When the first transition state in the aqueous cleavage of the Ge-H bond of Ge(GeH3)(OH)2-H (a cluster model of germanium) by HF (3 further explicit waters, etchant at 1 mol/L, associative path; at this point: Ge-F forms and 2 H transfers) is calculated with B3LYP-D4/C-PCM, the germanium–hydrogen separation along the bond to the leaving group is 1.533 angstrom, the imag. freq. (abs. value) is 657 cm-1, the Ge-F distance (forming bond) is 2.274 angstrom and the ∠(incoming group···central atom–leaving group) is 80 degrees. When gaseous CF3C≡CH⁻ (doublet, anion of: 3,3,3-trifluoropropyne) is calculated with ωB97X-D3(BJ) (remark: the ion is at best metastable), the highest Hirshfeld spin population on one C atom that bears no H is 0.34 and the Hirshfeld spin on each F is 0.00. When a 5-layer stack of BN in Ab Ca Ab Ca Ac stacking (bottom-up stacking notation, uppercase anions) is calculated with rev-vdW-DF2 (remark: not checked against measurements), the VBM relative to the vacuum level above is -6.040 eV and the E_CBM − E_vac (top side) is -1.753 eV. When a polycrystalline fluorite NiSi2 interconnect line with a 1 nm nonconducting liner (trench twice as deep as wide, 295 K, diffuse walls, grain length three times the conductor's width) is calculated with r²SCAN + a Boltzmann-Landauer line model (remark: not checked against measurements; some of the line model's inputs missed their lab checks; the grain boundaries' resistance may not be converged), the linear resistance (R per unit length) of the line in a 12 nm wide trench is 1510 Ω/μm. When an ordered alloy with Si on 1 of 8 Ge sites in Ge (Fd-3m) (Ge₇Si (P-43m), uncharged cell, pure shear stress on (111) along [11-2], other stresses zero) is calculated with DFT-r2SCAN, the Ge–Ge distance for the most elongated Ge–Ge neighbor pair under 0% shear strain is 2.454 angstrom, the Ge–Ge distance for the most elongated Ge–Ge neighbor pair under 1.4% shear strain is 2.458 angstrom, the Ge–Ge distance for the most elongated Ge–Ge neighbor pair under 3.5% shear strain is 2.465 angstrom, the Ge–Ge distance for the most elongated Ge–Ge neighbor pair under 7% shear strain is 2.474 angstrom, the Ge–Ge distance for the most elongated Ge–Ge neighbor pair under 10.5% shear strain is 2.483 angstrom and the Ge–Ge distance for the most elongated Ge–Ge neighbor pair under 14% shear strain is 2.492 angstrom. We ran r²SCAN-D4//ωB97X-D3(BJ) on dissociative electron attachment to gas-phase SiHFCl yielding F⁻ and SiHCl (remark: not checked against measurements) and found that its minimum energy thermochemically required for the reaction at 0 K is 2.11 eV. When interstitial Ni at the 30° Shockley partial in Si (Fd-3m) (Burgers vector 1/6⟨112⟩, line along ⟨110⟩, glide plane (111), core structure: glide set, with its core atoms paired along the line, one defect per 15.4 Å of line) is calculated with HSE06 on r²SCAN geometries (remark: the same calculation in r2SCAN missed its lab check), the dislocation binding energy of the defect with charge 0, positive if attractive is 0.61 eV. We ran HSE06 ΔSCF on r²SCAN+rVV10 geometries on a surface Zr atom (bonded to 7 O; 1.5 Å below the adsorbate-free surface's top heavy atom) beside reacted benzotriazole (split into C6H4N3 (on Zr) and H (on O)) on ZrO₂(-111) (monoclinic, hydroxylated, bridging OH at 4.5 nm⁻²) (adsorbate coverage of 0.75 per nm²) (remark: its lab check passed, but had no case like this; other products may be lower; less sure for a transition metal in a compound) and found that its Zr 3d5/2 core-level shift with respect to the substrate line is -0.24 eV. We ran DFT-r2SCAN on Re_Ge in GeSi₃ (P-4m2) (ordered alloy) and found that its shortest Re–Si bond length, q = 0 is 2.37 angstrom and its Re displacement from the ideal lattice site, charge state 0 is 0.02 angstrom. We ran DFT-r2SCAN on a Hf atom (bonded to 7 O at 2.04 to 2.40 Å; 3.0 Å into the orthorhombic Hf0.5Zr0.5O2 from the electrode's outer plane that the polarization points away from) in a stack of W(001)/o-Hf₀.₅Zr₀.₅O₂/W(001) capacitor with an excess of 6.0 O/nm² (remark: one small model of the interface; the stack has a lower, rebuilt form) and found that its Hf Bader charge (ground state) is 2.72 e and its increase in electron population on the core-hole atom from states within about 1 eV of the Fermi energy is 0.25. When SiC (P6₃mc) (polytype 4H, shear plane (11-22), shear direction [-1-123], other σij = 0) is calculated with DFT-r2SCAN (remark: on a k-mesh that may miss the band edges), the calculated Eg at 0% strain in shear is 2.61 eV, the calculated Eg at 1.4% strain in shear is 2.53 eV, the calculated Eg at 3.5% strain in shear is 2.38 eV, the calculated Eg at 7% strain in shear is 2.10 eV, the calculated Eg at 10.5% strain in shear is 1.78 eV and the calculated Eg at 14% strain in shear is 1.44 eV. We ran DFT-r2SCAN on an In atom (bonded to 5 O at 2.06 to 2.22 Å) in non-crystalline InGaZnO₄ formed by cooling at 270 kelvin per picosecond (pristine structure from quench run 2) (remark: such values missed their lab check, which had only other elements; a learned potential made the glass) and found that its indium-115 quadrupolar coupling C_Q is 259 MHz and its EFG asymmetry parameter η is 0.47.